Formula, Space group, Theory, Calculated VBM–CBM gap [eV]
monoclinic BeSi₄O₉, "C2, no. 5", hybrid DFT (HSE06), 7.57
triclinic Si₂P₂H₇, "P-1, no. 2", DD-RSH-CAM, 5.24